## hafnium silicate (space group No. 141), vanadium at the Hf position
r2SCAN results
local moment on the V atom (charge -2, in its PAW sphere): 2.66 μB